CaZr₂Zn₆ [P6/mmm, no. 191] was studied in r2SCAN, where its unscreened plasma energy of free electrons equals 3.57 eV, its least unscreened plasma energy over polarisations equals 2.63 eV, its lowest plasmon equals 14.48 eV, its plasmonic quality −ε1/ε2 at 633 nm equals 0.35, its sunlight absorbed by an opaque piece equals 42 % and its daylight through a 10 nm film equals 34 %.